## extra Cu atom in organosilicate glass (SiCOH) with one methyl group to three Si, charge state +1, averaged over cells
RPA on r²SCAN's orbitals results
remark: not checked against measurements; the glass is a bond-switching model; from 1 of 3 cells
change from r2SCAN in the barrier to migrate 10 Å from its lowest site: 0.02 eV

## single K impurity atom in amorphous BN with sp² bonding, charge state +1, averaged over cells
RPA on r²SCAN's orbitals results
remark: not checked against measurements; the glass is a bond-switching model; the guest binds to a flaw of the glass in some cells; may be too low, as a lower state was found; a saddle is unconfirmed; a lower path may be missing; from 1 of 3 cells
change from r2SCAN in the barrier to migrate 10 Å from its lowest site: -0.07 eV

## interstitial sodium impurity in amorphous hydrogenated silicon-rich nitride (SiN:H, 13% H), charge state +1, averaged over cells
RPA on r²SCAN's orbitals results
remark: not checked against measurements; the glass is a bond-switching model; a lower path may be missing; from 1 of 2 cells
change from r2SCAN in the barrier to migrate 10 Å from its lowest site: 0.05 eV

## added Cu atom in a-HfO₂, charge state +1, averaged over cells
RPA on r²SCAN's orbitals results
remark: not checked against measurements; a learned potential made the glass; a lower path may be missing; from 1 of 4 cells
change from r2SCAN in the barrier to migrate 10 Å from its lowest site: 0.08 eV

## added Li atom in a-Si₂N₂O, charge state +1, averaged over cells
RPA on r²SCAN's orbitals results
remark: not checked against measurements; a learned potential made the glass; may be too low, as a lower state was found; the guest binds to a flaw of the glass in some cells; from 1 of 3 cells
change from r2SCAN in the barrier to migrate 10 Å from its lowest site: 0.00 eV

## an extra Li atom in amorphous Si3N4, charge +1, mean over cells
RPA on r²SCAN's orbitals results
remark: not checked against measurements; a learned potential made the glass; the guest binds to a flaw of the glass in some cells; from 1 of 4 cells
change from r2SCAN in the barrier to migrate 10 Å from its lowest site: -0.01 eV

## added Al atom in a-Y₂Si₂O₇, charge state +3, averaged over cells
RPA on r²SCAN's orbitals results
remark: not checked against measurements; a learned potential made the glass; a lower path may be missing; from 1 of 2 cells
change from r2SCAN in the barrier to migrate 10 Å from its lowest site: 0.03 eV

## added Cu atom in a-CaMgSi₂O₆, charge state +1, averaged over cells
RPA on r²SCAN's orbitals results
remark: not checked against measurements; a learned potential made the glass; from 1 of 2 cells
change from r2SCAN in the barrier to migrate 10 Å from its lowest site: -0.03 eV

## an extra Na atom in amorphous Al2SiO5, charge +1, mean over cells
RPA on r²SCAN's orbitals results
remark: not checked against measurements; a learned potential made the glass; from 1 of 2 cells
change from r2SCAN in the barrier to migrate 10 Å from its lowest site: -0.02 eV

## added Na atom in a-SiO₂, charge state +1, averaged over cells
RPA on r²SCAN's orbitals results
remark: not checked against measurements; a learned potential made the glass; from 1 of 4 cells
change from r2SCAN in the barrier to migrate 10 Å from its lowest site: 0.00 eV